DFT results

compound & symmetry & theory & KR (300 K, MLIP) [GPa] & measured \\
\hline
GeO2 & P2_1/c, #14 & a learned potential, Reuss's bound at 300 K, on a structure that the potential relaxed and DFT didn't & 261.5 & GeO2 (argutite, P42/mnm): bulk modulus 258 GPa (isothermal) \\
BiPtRhIrO6 & P2/m & a learned potential, Reuss's bound at 300 K, on a structure that the potential relaxed and DFT didn't & 214.8 & - \\
Cs2KScF6 & Fm-3m & a learned potential, Reuss's bound at 300 K, on a structure that the potential relaxed and DFT didn't & 35.4 & - \\
Y2Rh3AuHg2 & Pmmm, #47 & a learned potential, Reuss's bound at 300 K, on a structure that the potential relaxed and DFT didn't & 130.9 & - \\
KSrGeNbO6 & F-43m, #216 & a learned potential, Reuss's bound at 300 K, on a structure that the potential relaxed and DFT didn't & 195.2 & - \\
orthorhombic BeSiN2 & Pna21 & a learned potential, Reuss's bound at 300 K, on a structure that the potential relaxed and DFT didn't & 230.2 & - \\
Zr4O & Cmce & a learned potential, Reuss's bound at 300 K, on a structure that the potential relaxed and DFT didn't & 126.3 & - \\
MgReN3 & Cc, #9 & a learned potential, Reuss's bound at 300 K, on a structure that the potential relaxed and DFT didn't & 65.3 & - \\
CsK2As & Fm-3m, #225 & a learned potential, Reuss's bound at 300 K, on a structure that the potential relaxed and DFT didn't & 12.2 & - \\